First-principles data

With DFT-r2SCAN, we obtain for the (11-20) face of Cs3Y2(NH2)9 (R-3c, rhombohedral) (2 H termination above 2 H and 2 Cs) a γ_surf of 0.11 J/m².

With DFT-r2SCAN, we obtain for the (101) face of Ti2Pt2GaSb (I-42d, tetragonal) (half a plane of Pt termination above TiSb, Pt and TiGa) a γ_surf of 1.83 J/m².

Calculations on the (111) surface of Na3NiH5 (Cmcm) (ending in Na over Na) with DFT-r2SCAN yield a γ_surf of 0.39 J/m².

Calculations on the (201) face of Sr2AgAuO4 (C2/m, monoclinic) (O termination above Sr2AgAuO2) with DFT-r2SCAN yield a γ_surf of 0.94 J/m².

Calculations on the (10-11) surface of In6MoO12 (R-3) (ending in InO2 over In) with DFT-r2SCAN yield a γ_surf of 1.18 J/m².

With DFT-r2SCAN, we obtain for the (100) face of Ca4BiPO (I4mm, tetragonal) (Ca4BiPO termination above Ca4BiPO) a γ_surf of 0.86 J/m².

With r2SCAN+rVV10, we obtain for the (103) face of Sr2Sb (I4/mmm, tetragonal) (half a plane of Sr termination above Sr and Sb) a γ_surf of 0.70 J/m².

With DFT-r2SCAN, we obtain for the (110) face of LaPt (Cmcm, orthorhombic) (Pt termination above La) a γ_surf of 1.07 J/m².

Calculations on the (210) face of rock-salt SrTe (Fm-3m, cubic) (half a plane of SrTe termination above SrTe) with r2SCAN+rVV10 yield a γ_surf of 0.65 J/m².

With DFT-r2SCAN, we obtain for the (001) face of CaGa4 (I4/mmm, tetragonal) (half a plane of Ca termination above Ga) a γ_surf of 0.93 J/m².

Calculations on the (210) face of NiAsSe (P213, cubic) (Se (out of AsSe) termination above half a plane of Ni, As (out of AsSe) and Ni) with DFT-r2SCAN yield a γ_surf of 0.81 J/m².

With r2SCAN+rVV10, we obtain for the (001) face of Ba3Mg2Sb4 (C2/m, monoclinic) (Ba termination above Sb) a γ_surf of 0.72 J/m².

Calculations on the (010) face of ordered W0.25Mo0.75 (Cmcm, orthorhombic) (WMo3 termination above WMo3) with DFT-r2SCAN yield a γ_surf of 3.14 J/m².

With DFT-r2SCAN, we obtain for the (010) face of Mg2Rh3Zn (Cmmm, orthorhombic) (MgRh termination above RhZn) a γ_surf of 1.72 J/m².

With r2SCAN+rVV10, we obtain for the (010) face of OsBr4 (Pbca, orthorhombic) (half a plane of Br termination above half a plane of Br and Os) a γ_surf of 0.16 J/m².

With DFT-r2SCAN, we obtain for the (10-10) face of Mn2InCr3Se8 (R-3m, rhombohedral) (half a plane of Cr2Se4 termination above Se) a γ_surf of 0.86 J/m².